formula, case, method, remark, result
the reaction CHNH* → CNH* + H* on Al/Ni-terminated NiAl(110), -, rev-vdW-DF2, -, C-H distance in the transition state (breaking bond) 1.54 Å; magnitude of the transition state's imaginary frequency (rigid slab) 744 cm-1; net Bader charge on the adsorbate in the transition state -1.44 e; zero-point correction to the forward barrier -0.15 eV
surface reaction CH2C(O)CHCCHCH_ads → CH2C(O)CHCCHC_ads + H_ads on single-crystal Rh(111), -, rev-vdW-DF2, -, C-H distance in the transition state (breaking bond) 1.62 Å; magnitude of the transition state's imaginary frequency (rigid slab) 777 cm-1; net Bader charge on the adsorbate in the transition state -0.88 e; zero-point correction to the forward barrier -0.13 eV
surface reaction CH2C(O)CHO_ads → CH2C(O)CO_ads + H_ads on single-crystal Cu(111), -, rev-vdW-DF2, -, C-H distance in the transition state (breaking bond) 1.71 Å; magnitude of the transition state's imaginary frequency (rigid slab) 526 cm-1; net Bader charge on the adsorbate in the transition state -0.70 e; zero-point correction to the forward barrier -0.20 eV
splitting of adsorbed CHNH into adsorbed CNH and one hydrogen adatom on the nitrogen-terminated (10-11) plane of epsilon-phase TaN, -, rev-vdW-DF2, -, C-H distance in the transition state (breaking bond) 1.85 Å; magnitude of the transition state's imaginary frequency (rigid slab) 948 cm-1; net Bader charge on the adsorbate in the transition state -1.42 e; zero-point correction to the forward barrier -0.19 eV
*CH2NH → *CHNH + *H on the Si/Ti-terminated Ti5Si3(0001) facet, -, rev-vdW-DF2, the program warned about an electronic state, C-H distance in the transition state (breaking bond) 1.69 Å; magnitude of the transition state's imaginary frequency (rigid slab) 789 cm-1; net Bader charge on the adsorbate in the transition state -1.52 e; zero-point correction to the forward barrier -0.12 eV
the reaction cyclo[C(CH2)CHCHCHCHCH]* + O* → cyclo[C(CH)CHCHCHCHCH]* + OH* on Mo(110), -, rev-vdW-DF2, -, C-H distance in the transition state (breaking bond) 1.56 Å; H-O distance in the transition state (forming bond) 1.24 Å; magnitude of the transition state's imaginary frequency (rigid slab) 1472 cm-1; net Bader charge on the adsorbate in the transition state -2.31 e; zero-point correction to the forward barrier -0.14 eV
surface reaction CHNC_ads → CNC_ads + H_ads on single-crystal Co(0001), -, rev-vdW-DF2, -, C-H distance in the transition state (breaking bond) 1.68 Å; magnitude of the transition state's imaginary frequency (rigid slab) 757 cm-1; net Bader charge on the adsorbate in the transition state -1.04 e; zero-point correction to the forward barrier -0.14 eV
the reaction Co(acac)* → Co(CH3C(O)CHC(CH2)O)* + H* on Si-terminated CoSi2(111), acac: acetylacetonate, rev-vdW-DF2, -, C-H distance in the transition state (breaking bond) 1.58 Å; magnitude of the transition state's imaginary frequency (rigid slab) 1137 cm-1; net Bader charge on the adsorbate in the transition state -1.19 e; zero-point correction to the forward barrier -0.18 eV
reaction NbH3Cp2* → NbH3(cyclo[CCHCHCHCH])(Cp)* + H* on Si-terminated NbSi2(10-12), -, rev-vdW-DF2, "the barrier may be far too high, as the path may not begin at the reactant's lowest pose", C-H distance in the transition state (breaking bond) 1.44 Å; magnitude of the transition state's imaginary frequency (rigid slab) 801 cm-1; net Bader charge on the adsorbate in the transition state -1.28 e; zero-point correction to the forward barrier -0.20 eV
the reaction cyclo[CCHCHCHCH]* → cyclo[CCCHCHCH]* + H* on Ru(10-11), -, rev-vdW-DF2, -, C-H distance in the transition state (breaking bond) 1.65 Å; magnitude of the transition state's imaginary frequency (rigid slab) 863 cm-1; net Bader charge on the adsorbate in the transition state -0.78 e; zero-point correction to the forward barrier -0.14 eV
the reaction CHC* → C2* + H* on Si-terminated hexagonal MoSi2(10-11), -, rev-vdW-DF2, "the barrier may be too low, as DFT didn't follow the whole path", C-H distance in the transition state (breaking bond) 1.75 Å; magnitude of the transition state's imaginary frequency (rigid slab) 876 cm-1; net Bader charge on the adsorbate in the transition state -2.42 e; zero-point correction to the forward barrier -0.21 eV
surface reaction CH3CCHCCH2* → CH2CCHCCH2* + H* on the Si-terminated PtSi(011) surface (axes b < a < c), -, rev-vdW-DF2, -, C-H distance in the transition state (breaking bond) 1.83 Å; magnitude of the transition state's imaginary frequency (rigid slab) 988 cm-1; net Bader charge on the adsorbate in the transition state -1.58 e; zero-point correction to the forward barrier -0.19 eV
the reaction CHC* + O* → C2* + OH* on Ni(111), -, rev-vdW-DF2, -, C-H distance in the transition state (breaking bond) 1.45 Å; H-O distance in the transition state (forming bond) 1.21 Å; magnitude of the transition state's imaginary frequency (rigid slab) 1504 cm-1; net Bader charge on the adsorbate in the transition state -1.42 e; zero-point correction to the forward barrier -0.15 eV
surface reaction CH2CHC_ads → CHCHC_ads + H_ads on single-crystal Ir(211), -, rev-vdW-DF2, -, C-H distance in the transition state (breaking bond) 1.44 Å; magnitude of the transition state's imaginary frequency (rigid slab) 701 cm-1; net Bader charge on the adsorbate in the transition state -0.45 e; zero-point correction to the forward barrier -0.12 eV
reaction CH3CHC* → CH2CHC* + H* on Si-terminated ZrSi2(021) (axes c < a < b), -, rev-vdW-DF2, -, C-H distance in the transition state (breaking bond) 1.71 Å; magnitude of the transition state's imaginary frequency (rigid slab) 888 cm-1; net Bader charge on the adsorbate in the transition state -1.75 e; zero-point correction to the forward barrier -0.16 eV
reaction CH3C(CH2)CH3* → CH3C(CH2)CH2* + H* on Al-terminated RuAl(100) precovered with 1.9 tmm per nm², "1.07 nm² cell, tmm: trimethylenemethane", rev-vdW-DF2, -, C-H distance in the transition state (breaking bond) 1.69 Å; magnitude of the transition state's imaginary frequency (rigid slab) 722 cm-1; net Bader charge on the adsorbate in the transition state -1.43 e; zero-point correction to the forward barrier -0.14 eV